DFT results

compound  case  functional  lowest optical phonon at the zone centre (negative if imaginary) [cm⁻¹]
L1₂-ordered AgPt3  +2% uniaxial strain along [110], other dimensions held  PET-OMat-S (machine-learned potential)  101.9